Computed values

According to rev-vdW-DF2, the reaction OH* → H* + O* on Si-terminated IrSi(011) (axes b < a < c) precovered with 15.3 Si per nm² (slab area 1.57 × 10⁻¹⁴ cm² per cell) (remark: this method missed its lab check on clean surfaces' barriers; the barrier may be too high, as the path starts above the reactants' lowest state; the surface itself rearranges; the layer is metastable) has an activation energy (Ea) relative to the adsorbed reactant state of 0.81 eV and a ΔEa,app (covered − clean), with gas-phase reference states of -0.78 eV. At the rev-vdW-DF2 level, the reaction CH3OH* → CH3O* + H* on Ru(10-15) precovered with 1.2 dmpd per nm² (1.69 nm² cell, dmpd: 2,4-dimethylpentadienyl) (remark: this method missed its lab check on clean surfaces' barriers) shows an activation energy (Ea) relative to the adsorbed reactant state of 0.43 eV and a reverse barrier height, Eb,rev, from products at infinite separation on the surface of 1.19 eV.